{"formula": "LiHg2AlSe4", "sg": "I-4", "case": "+2% biaxial strain in the (110) plane", "xc": "PBEsol", "strain energy per atom [meV per atom]": 4.881, "average in-plane stress (σ_xx + σ_yy)/2 (tensile > 0) [GPa]": 1.519}